Simulation summary

Within harmonic transition-state theory on r²SCAN+rVV10//rev-vdW-DF2, the reaction Ru(acac)2(CO)* → Ru(acac)(CO)* + acac* on Ru(0001) (acac: acetylacetonate) (remark: the same calculation in rev-vdW-DF2 missed its lab check on barriers) is found to have a log10 k_fwd (s⁻¹) at 200 °C of 7.0, a log10 k_fwd (s⁻¹) at 300 °C of 8.0, a log10 k_fwd (s⁻¹) at 400 °C of 8.8 and a log10 of the reverse rate coefficient in s⁻¹ per surface site at 300 °C, for unit coverages of the reacting species of 8.5.
the reaction cyclo[C(CH2CH3)CH2CH2CHCH]* → EtCpH* + H* on Mo(110) (EtCpH: 1-ethylcyclopentadiene) was studied in harmonic transition-state theory on RPBE//rev-vdW-DF2, where its log10 k_fwd (s⁻¹) at 200 °C equals 11.8, its log10 k_fwd (s⁻¹) at 300 °C equals 12.0, its log10 k_fwd (s⁻¹) at 400 °C equals 12.2 and its log10 of the reverse rate coefficient in s⁻¹ per surface site at 300 °C, for unit coverages of the reacting species equals 7.0.